First-principles data

TASK gives an O vacancy near the interface of Al2O3 on 4H-SiC(0001) (0.8 Å into the amorphous Al2O3 from interface 1, the Si face, (0001), of 4H-SiC against Al2O3) (remark: one site in one model; a metastable level in HSE06; includes a wider rearrangement of the stack; the same calculation in HSE06 missed its lab check) a transition level above valence band of 4H-SiC (+1/0) of 0.73 eV. TASK gives interstitial O near the interface of SiO2 on 4H-SiC(11-20) (1.7 Å into the 4H-SiC from interface 2, bonded to 3 Si at charge +2, bonded to 1 C + 1 Si at charge -2) (remark: one site in one model; a metastable level in HSE06; includes a wider rearrangement of the stack; the same calculation in HSE06 missed its lab check) a transition level above valence band of 4H-SiC (0/-1) of 2.63 eV and a transition level above valence band of 4H-SiC (-1/-2) of 2.64 eV.